DFT results

- H interstitial in amorphous In-Zn-O (In:Zn = 1:3), structure 7, 153 atoms per cell: HSE06 (remark: a learned potential made the glass; the activation energy is too high, to judge by measurements) long-range migration barrier from the lowest-energy site, charge state +1 1.40 eV